LAK on r²SCAN geometries gives an O atom (neighbours Ga at 2.02 Å (which has 5 O), In at 2.08 Å (5 O), In at 2.10 Å (5 O), Zn at 2.40 Å (5 O); 2.55 Å from the defect) at an O vacancy holding one H (charge -1; as H on metal; the missing O was bonded to 1 In, 1 Ga and 1 Zn; nearest metals In at 1.6 Å, Ga at 1.7 Å, Zn at 2.5 Å, Zn at 2.7 Å and Ga at 3.7 Å) in amorphous-phase InGaZnO4 (remark: such values missed their lab check; a learned potential made the glass; metals trap two of the electrons, and in HSE06 such forms are almost never as stable as charge +1) a ¹⁷O quadrupolar coupling constant C_Q of 3.80 MHz and a η_Q of 0.12. LAK on r²SCAN geometries gives an O atom (of a hydroxyl; neighbours In at 2.08 Å (which has 5 O), In at 2.21 Å (6 O); H at 0.983 Å; 0.98 Å from the defect) at interstitial H (charge -1; as a hydroxyl; nearest metals In at 2.5 Å, In at 2.8 Å, In at 2.8 Å, Ga at 2.8 Å and Zn at 2.9 Å) in amorphous In-Ga-Zn oxide (In:Ga:Zn = 10:1:1) (remark: such values missed their lab check; a learned potential made the glass; it may ionize in a larger cell; metals trap two of the electrons, and in HSE06 such forms are almost never as stable as charge +1; includes a lasting rearrangement of the glass; the sign means little, as η is near 1) a ¹⁷O quadrupolar coupling constant C_Q of -6.10 MHz and a η_Q of 0.88. DFT (r2SCAN) predicts that an O atom (bonded to 3 Ga; to 2 Ga without the defect; 2.57 Å from the defect) at interstitial H (charge -1; as a hydroxyl; nearest metals Ga at 2.4 Å, Ga at 2.4 Å, Ga at 2.5 Å, Ga at 2.5 Å and Ga at 2.6 Å) in a-GaZnO (Ga:Zn = 2:1) (remark: such values missed their lab check; a learned potential made the glass; metals trap two of the electrons, and in HSE06 such forms are almost never as stable as charge +1; the sign means little, as η is near 1) has a ¹⁷O quadrupolar coupling constant C_Q of 3.36 MHz and a η_Q of 0.96. LAK on r²SCAN geometries gives an O atom (neighbours Zn at 1.94 Å (which has 4 O), Zn at 1.95 Å (4 O), In at 2.02 Å (3 O); 2.99 Å from the defect) at an O vacancy holding one H (charge -1; as H on metal; the missing O was bonded to 3 In and 1 Ga; nearest metals In at 2.2 Å, In at 2.2 Å, Ga at 2.6 Å, In at 2.9 Å and In at 3.0 Å) in non-crystalline In–Ga–Zn oxide with [In]:[Ga]:[Zn] = 4:1:1 (remark: such values missed their lab check; a learned potential made the glass; metals trap two of the electrons, and in HSE06 such forms are almost never as stable as charge +1; includes a lasting rearrangement of the glass; the sign means little, as η is near 1) a ¹⁷O quadrupolar coupling constant C_Q of 3.87 MHz and a η_Q of 0.92. HSE06 on r²SCAN geometries predicts that an O atom (neighbours Zn at 1.95 Å (which has 4 O), In at 2.11 Å (5 O), In at 2.18 Å (5 O), Zn at 2.21 Å (5 O); 2.82 Å from the defect) at an O vacancy (charge +2; the missing O was bonded to 1 In and 3 Zn; nearest metals Zn at 2.4 Å, Zn at 2.4 Å, Zn at 2.4 Å, In at 2.6 Å and Zn at 3.1 Å) in amorphous In-Ga-Zn oxide (In:Ga:Zn = 1:1:4) (remark: such values missed their lab check; a learned potential made the glass; includes a lasting rearrangement of the glass) has a ¹⁷O quadrupolar coupling constant C_Q of -3.98 MHz and a η_Q of 0.34. LAK on r²SCAN geometries predicts that an O atom (bonded to 4 Zn; 2.13 Å from the defect) at an O vacancy holding one H (charge -1; as H on metal; the missing O was bonded to 4 Zn; nearest metals Zn at 1.6 Å, Zn at 1.8 Å, Zn at 1.9 Å, Zn at 2.1 Å and Zn at 2.9 Å) in amorphous Ga-Zn oxide (Ga:Zn = 1:2) (remark: such values missed their lab check; a learned potential made the glass; it may ionize in a larger cell; metals trap two of the electrons, and in HSE06 such forms are almost never as stable as charge +1) has a ¹⁷O quadrupolar coupling constant C_Q of 0.36 MHz. LAK on r²SCAN geometries predicts that an O atom (bonded to 2 In and 2 Zn; 3.10 Å from the defect) at interstitial H (charge -1; as H on metal; nearest metals Zn at 1.6 Å, Zn at 1.7 Å, In at 2.6 Å, In at 2.7 Å and In at 3.5 Å) in non-crystalline In–Ga–Zn oxide with [In]:[Ga]:[Zn] = 3:1:1 (remark: such values missed their lab check; a learned potential made the glass; usually not the lowest form at this charge; includes a lasting rearrangement of the glass) has a ¹⁷O quadrupolar coupling constant C_Q of -1.76 MHz. DFT (r2SCAN) predicts that an O atom (bonded to 2 Ga and 1 Zn at 1.87 to 1.91 Å) in amorphous In-Ga-Zn oxide (In:Ga:Zn = 1:1:2) (defect-free, quenched sample 6) (remark: such values missed their lab check; a learned potential made the glass) has a ¹⁷O quadrupolar coupling constant C_Q of 6.82 MHz and a η_Q of 0.50. LAK on r²SCAN geometries predicts that an O atom (neighbours In at 2.02 Å (which has 6 O), In at 2.15 Å (7 O), In at 2.16 Å (5 O), In at 2.30 Å (4 O); 3.28 Å from the defect) at an O vacancy holding one H (charge -1; as H on metal; the missing O was bonded to 3 In and 1 Ga; nearest metals In at 2.0 Å, Ga at 2.1 Å, In at 2.2 Å, In at 2.4 Å and Ga at 3.2 Å) in a-InGaO (In:Ga = 1:1) (remark: such values missed their lab check; a learned potential made the glass; it may ionize in a larger cell; metals trap two of the electrons, and in HSE06 such forms are almost never as stable as charge +1; the sign means little, as η is near 1) has a ¹⁷O quadrupolar coupling constant C_Q of -2.20 MHz and a η_Q of 0.84. DFT (r2SCAN) predicts that an O atom (bonded to 2 In, 1 Ga and 1 Zn at 1.84 to 2.25 Å) in non-crystalline In–Ga–Zn oxide with [In]:[Ga]:[Zn] = 2:1:1 (defect-free, quenched sample 2) (remark: such values missed their lab check; a learned potential made the glass; the sign means little, as η is near 1) has a ¹⁷O quadrupolar coupling constant C_Q of -3.00 MHz and a η_Q of 0.91. LAK on r²SCAN geometries gives an O atom (bonded to 2 In and 2 Zn; 3.16 Å from the defect) at an O vacancy (charge 0; the missing O was bonded to 3 In and 1 Zn; nearest metals In at 1.5 Å, Zn at 1.8 Å, In at 2.3 Å, In at 2.9 Å and Zn at 3.3 Å) in non-crystalline In–Ga–Zn oxide with [In]:[Ga]:[Zn] = 5:1:6 (remark: such values missed their lab check; a learned potential made the glass) a ¹⁷O quadrupolar coupling constant C_Q of -2.65 MHz. HSE06 on r²SCAN geometries gives an O atom (bonded to 3 In and 1 Ga; to 2 In and 1 Ga without the defect; 3.49 Å from the defect) at interstitial H (charge +1; as a hydroxyl; nearest metals Zn at 2.3 Å, In at 2.5 Å, Zn at 2.6 Å, In at 2.6 Å and In at 2.8 Å) in amorphous In-Ga-Zn oxide (In:Ga:Zn = 2:2:1) (remark: such values missed their lab check; a learned potential made the glass) a ¹⁷O quadrupolar coupling constant C_Q of -3.70 MHz. HSE06 on r²SCAN geometries gives an O atom (bonded to 1 In and 3 Zn; 3.26 Å from the defect) at interstitial H (charge +1; as a hydroxyl; nearest metals Zn at 2.4 Å, Zn at 2.5 Å, Zn at 2.5 Å, Zn at 2.6 Å and Zn at 2.7 Å) in a-InZnO (In:Zn = 1:5) (remark: such values missed their lab check; a learned potential made the glass; includes a lasting rearrangement of the glass; the sign means little, as η is near 1) a ¹⁷O quadrupolar coupling constant C_Q of 2.56 MHz. HSE06 on r²SCAN geometries gives an O atom (bonded to 3 Ga at 1.89 to 2.02 Å) in amorphous In-Ga oxide (In:Ga = 1:5) (defect-free, quenched sample 2) (remark: such values missed their lab check; a learned potential made the glass) a ¹⁷O quadrupolar coupling constant C_Q of 6.37 MHz. HSE06 on r²SCAN geometries gives an O atom (bonded to 3 In and 1 Zn; 3.56 Å from the defect) at interstitial H (charge -1; as a hydroxyl; nearest metals In at 2.6 Å, In at 2.6 Å, Ga at 2.7 Å, Zn at 2.8 Å and In at 3.1 Å) in amorphous In-Ga-Zn oxide (In:Ga:Zn = 3:1:2) (remark: such values missed their lab check; a learned potential made the glass; it may ionize in a larger cell; metals trap two of the electrons, and in HSE06 such forms are almost never as stable as charge +1) a ¹⁷O quadrupolar coupling constant C_Q of 2.40 MHz. HSE06 on r²SCAN geometries predicts that an O atom (bonded to 1 Ga and 2 Zn; 3.24 Å from the defect) at interstitial H (charge -1; as a hydroxyl; nearest metals Ga at 2.4 Å, In at 2.7 Å, In at 2.8 Å, Ga at 3.1 Å and Zn at 3.4 Å) in amorphous In-Ga-Zn oxide (In:Ga:Zn = 1:3:2) (remark: such values missed their lab check; a learned potential made the glass; metals trap two of the electrons, and in HSE06 such forms are almost never as stable as charge +1) has a ¹⁷O quadrupolar coupling constant C_Q of 4.95 MHz.